Computed values

α-samarium metaborate by r2SCAN meta-GGA => ΔE(VB1–VB2) 0.12 eV